{"compound": "GeO₂/Ge(001) stack (structure 2)", "system": "Ge atom (bonded to 3 Ge at 2.46 to 2.51 Å; 0.0 Å from the defect's centre; 2.0 Å into the Ge from the interface) at a Ge dangling bond (backed by three Ge) (charge -1; 2.0 Å into the Ge from the interface) in a stack", "method": "PBEsol ΔSCF on HSE06 geometries", "remark": "atoms' shifts narrowly missed their lab check; one small model of the interface", "core-level Ge 2p binding-energy shift (relative to the same atom without the defect) [eV]": -0.85, "initial-state part of the Ge 2p shift (relative to the same atom without the defect) [eV]": -0.76, "final-state (screening) part of the Ge 2p shift (relative to the same atom without the defect) [eV]": -0.09}
{"compound": "SiO2 on Ge(001)", "system": "Ge atom (bonded to 1 P at 2.40 Å and 3 Ge at 2.45 to 2.48 Å; bonded to the added P; 2.0 Å into the Ge from the interface) at a Ge dangling bond (backed by two Ge and one O) with P in place of the Ge (charge 0; 0.6 Å into the Ge from the interface) in a stack", "method": "HSE06 ΔSCF", "remark": "atoms' shifts narrowly missed their lab check; one small model of the interface", "core-level Ge 2p binding-energy shift (relative to the mean line inside the Ge without the defect) [eV]": 0.00}
{"compound": "diamond-cubic germanium", "space_group": "Fd-3m", "system": "substitutional Pd impurity (Pd_Ge), at the measured lattice, charge 0, atom: Ge with 1 Pd at 2.41 Å and 3 Ge at 2.45 to 2.48 Å, 2.4 Å from the defect", "method": "r²SCAN ΔSCF", "remark": "such values missed their lab check; the ground state's spin is unsure; one k-point can split like atoms by about 0.3 eV; less sure, as charge may have moved towards the hole", "core-level Ge 2p binding-energy shift (relative to the perfect crystal) [eV]": -0.19, "final-state (screening) part of the Ge 2p shift (relative to the perfect crystal) [eV]": -0.17}
{"compound": "SiO2 on Si0.75Ge0.25(001) strained to Si", "system": "Ge atom (bonded to 2 Si at 2.40 to 2.41 Å and 1 Ge at 2.58 Å; 2.0 Å from the defect's centre; 8.1 Å into the Si0.75Ge0.25 from the other interface) at a Si vacancy (charge 0; 8.9 Å into the Si0.75Ge0.25 from the interface) in a stack", "method": "HSE06 ΔSCF", "remark": "atoms' shifts narrowly missed their lab check; one small model of the interface; the alloy is an ordered stand-in", "core-level Ge 2p binding-energy shift (relative to the mean line inside the Si0.75Ge0.25 without the defect) [eV]": 0.06}
{"compound": "coherent epitaxial Si₀.₅Ge₀.₅ film on Si(001)", "system": "Ge atom (bonded to 2 Si at 2.38 to 2.39 Å and 2 Ge at 2.42 to 2.44 Å; 3.8 Å from the defect's centre; 2.1 Å into the Si0.5Ge0.5 from the interface) at a Ge vacancy (charge 0; 4.9 Å into the Si0.5Ge0.5 from the interface) in a stack", "method": "r²SCAN ΔSCF on HSE06 geometries", "remark": "atoms' shifts narrowly missed their lab check; one small model of the interface", "core-level Ge 2p binding-energy shift (relative to the same atom without the defect) [eV]": -0.09}
{"compound": "corundum (alumina)", "system": "C–Ge complex (C_Al–Ge_Al), charge 0, atom: Ge with 6 O at 1.86 to 1.94 Å, part of the defect", "method": "r²SCAN ΔSCF", "remark": "such values missed their lab check", "core-level Ge 2p binding-energy shift (relative to Ge on Al's site at charge +1) [eV]": -1.04, "initial-state part of the Ge 2p shift (relative to Ge on Al's site at charge +1) [eV]": -1.10, "final-state (screening) part of the Ge 2p shift (relative to Ge on Al's site at charge +1) [eV]": 0.06}
{"compound": "pseudomorphic Ge on Si(001)", "system": "Ge atom (bonded to 2 Si at 2.41 to 2.57 Å and 2 Ge at 2.44 Å; 4.2 Å from the defect's centre; 0.6 Å into the Ge from the interface) at interstitial H (charge -1; 1.9 Å into the Si from the interface) in a stack", "method": "HSE06 ΔSCF", "remark": "atoms' shifts narrowly missed their lab check; one small model of the interface", "core-level Ge 2p binding-energy shift (relative to the same atom without the defect) [eV]": -0.67}